[r2SCAN] VCuGa (I4mm): fractional change in magnetic moment per fractional change in volume = 2.20, bulk modulus = 133 GPa
[r2SCAN] Sc2CoAg (P4/mmm): fractional change in magnetic moment per fractional change in volume = 1.22, bulk modulus = 91.2 GPa